zinc blende carborundum, Fe atom occupying a C lattice site (Fe_C), off-site Fe (Fe_i-vacancy-like), q = +1, spin moment 1 μ_B per defect, n_def = 1×10²⁰ cm⁻³, carrier scattering not included
functional: PBEsol (partly with r2SCAN force constants) + T-matrix and Boltzmann transport
remark: the same calculation in r2SCAN missed its lab check on dopants that give free carriers; the defect's scattering is probably a little low; leaves out scattering by the defect's spin or reorientation; may not be converged in the phonon mesh; from a small supercell, whose images affect the defect strongly; rough, as it relaxed to another structure than r2SCAN's; that move may be an artifact of one k-point; sensitive to a small gap between the defect's levels
lattice thermal conductivity (T = 300 K, boundary mean free path Λ_b = 20 nm): 24.7 W/(m K)
lattice thermal conductivity (T = 300 K, boundary mean free path Λ_b = 100 nm): 44.9 W/(m K)
lattice thermal conductivity (T = 300 K, boundary mean free path Λ_b = 1000 nm): 66.6 W/(m K)

gaseous CH2FO, name: fluoromethoxy radical
functional: ωB97M-V//ωB97X-D3(BJ)
E(cation, rearranged minimum) − E(cation, neutral geometry): -5.15 eV
energy change on structural relaxation of the anion after vertical electron attachment: -0.34 eV